Formula & Symmetry & Case & Theory & Remark & Ballistic conductance at E − E_F = -0.2 eV [G₀] & Ballistic conductance at E − E_F = -0.1 eV [G₀] & Ballistic conductance at E − E_F = +0.1 eV [G₀] & Ballistic conductance at E − E_F = +0.2 eV [G₀] \\
\hline
tetragonal Ta2Si & I4/mcm, #140 & isolated [001] nanowire with a diameter of 0.85 nm, made, 18-atom Ta12Si6 repeat unit, axial transport at 300 K & r²SCAN & not checked against measurements; magnetic here, unlike the bulk, perhaps spuriously; functionals differ widely on its moments & 3.43 & 2.66 & 2.60 & 2.54 \\